First-principles data

Formula & Symmetry & Case & Functional & Remark & Result \\
\hline
Ir3Fe & Cmcm & +2% biaxial strain in the (001) plane, other dimensions held & PBEsol & - & density of states N(E) averaged over approximately E_F ± 0.4 eV 1.083 states/eV per atom; maximum atom-resolved spin moment 2.507 μB; average in-plane stress (tensile positive) 13.16 GPa \\
Ti3W3Al2C4 & P3m1 & +1.6% uniaxial strain along [0001], other dimensions held & LDA & - & density of states N(E) averaged over approximately E_F ± 0.4 eV 0.383 states/eV per atom; strain energy E_s 3.656 meV atom⁻¹; longitudinal stress in uniaxial tension (+) or compression (−) 6.128 GPa \\
orthorhombic Ru6Ag6CuNi3 & Fmm2 & - & BEEF-vdW & - & density of states N(E) averaged over approximately E_F ± 0.4 eV 1.046 states/eV per atom \\
tetragonal Ti2Co4CuRh & P4/mmm & under an applied pressure of 5 GPa & r²SCAN & doubtful & density of states N(E) averaged over approximately E_F ± 0.4 eV 0.492 states/eV per atom; spin polarization near the Fermi level -75.23 %; maximum atom-resolved spin moment 1.773 μB \\
monoclinic SnMn2SeS2 & C2/m & lattice fixed to that of SnPt2SeS2 & HSE06 & - & density of states N(E) averaged over approximately E_F ± 0.4 eV 0.124 states/eV per atom; spin polarization near the Fermi level 88.46 %; maximum atom-resolved spin moment 4.538 μB \\
rhombohedral Co5Pt2Pd & R3m & in the ferromagnetic phase & optPBE-vdW & - & density of states N(E) averaged over approximately E_F ± 0.4 eV 1.065 states/eV per atom; spin polarization near the Fermi level -61.67 %; maximum atom-resolved spin moment 1.845 μB \\
Y6AsBi3Sb2 & C2 & +3% uniaxial strain along [100] & TASK & - & density of states N(E) averaged over approximately E_F ± 0.4 eV 0.075 states/eV per atom \\
trigonal TaSn2Pt2Se10 & P-3m1 & +1.6% [1-100] uniaxial strain & SCAN+rVV10 & - & density of states N(E) averaged over approximately E_F ± 0.4 eV 0.201 states/eV per atom \\
SrCaPtCuAl4 & C2 & Amm2 order & PBEsol & - & density of states N(E) averaged over approximately E_F ± 0.4 eV 0.435 states/eV per atom \\
ZrSi7C3Ge5 & R3m & - & r2SCAN+SOC & - & density of states N(E) averaged over approximately E_F ± 0.4 eV 0.145 states/eV per atom \\
hexagonal SnMo3S2Se6 & P-6m2 & - & LDA & - & density of states N(E) averaged over approximately E_F ± 0.4 eV 0.201 states/eV per atom \\
orthorhombic Ge2Se3 & Pnma & lattice fixed to that of Ge2S3 & r2SCAN+rVV10 & - & density of states N(E) averaged over approximately E_F ± 0.4 eV 0.158 states/eV per atom \\
trigonal Nb3MoSe2Te6 & P3m1 & - & TASK & - & density of states N(E) averaged over approximately E_F ± 0.4 eV 0.614 states/eV per atom \\
orthorhombic BaAu2 & Cmmm & - & SOGGA & - & density of states N(E) averaged over approximately E_F ± 0.4 eV 0.393 states/eV per atom \\
trigonal Ta2Sn3S10 & P-3m1 & - & r2SCAN+rVV10 & - & density of states N(E) averaged over approximately E_F ± 0.4 eV 0.242 states/eV per atom \\
orthorhombic TaTiP & Pnma & - & BEEF-vdW & - & density of states N(E) averaged over approximately E_F ± 0.4 eV 0.427 states/eV per atom \\
trigonal NbMo2SiC4 & P3m1 & P3m1-ordered, unlike-pair fraction 20% & HSE06 & - & density of states N(E) averaged over approximately E_F ± 0.4 eV 0.335 states/eV per atom \\
W3VSe8 & P-6m2 & +0.8% biaxial strain in the (10-10) plane & rev-vdW-DF2 & - & density of states N(E) averaged over approximately E_F ± 0.4 eV 0.204 states/eV per atom; spin polarization near the Fermi level -12.03 %; maximum atom-resolved spin moment 0.843 μB; strain energy E_s 0.835 meV atom⁻¹; average in-plane stress (tensile positive) 0.867 GPa \\
hexagonal Ta5BSn3 & P6_3/mcm & - & PBEsol & - & density of states N(E) averaged over approximately E_F ± 0.4 eV 0.525 states/eV per atom \\
monoclinic ordered W0.5Mo0.5P1.25As0.75 & Cm & under an applied pressure of 1.5 GPa & MS1 & - & density of states N(E) averaged over approximately E_F ± 0.4 eV 0.196 states/eV per atom \\
tetragonal Np2Te5 & P4_2/nmc & - & mBEEF & doubtful: the cells may be in different spin or electronic states, so their differences needn't come from the stated change & density of states N(E) averaged over approximately E_F ± 0.4 eV 1.228 states/eV per atom; spin polarization near the Fermi level 84.61 % \\
C4H2N2S4 & P21/c & at 4.5 GPa & r2SCAN+rVV10 & - & density of states N(E) averaged over approximately E_F ± 0.4 eV 0.167 states/eV per atom \\
Nb6Re7 & R-3m & - & OFR2 & - & density of states N(E) averaged over approximately E_F ± 0.4 eV 0.949 states/eV per atom \\
cubic PtPdSb4 & Fd-3m & - & OFR2 & - & density of states N(E) averaged over approximately E_F ± 0.4 eV 0.349 states/eV per atom \\